rVV10 predicts that a sheet of VSnPtS6 (Cm) (1 layer) has a net magnetization of 0.1 μ_B/atom.
r2SCAN+rVV10 gives the (11-20) surface plane of KCrO$_{2}$ (potassium chromite) (P6$_{3}$/mmc) (6.1 Å slab) (remark: not the ground state) a net magnetization of 0.8 μ_B/atom.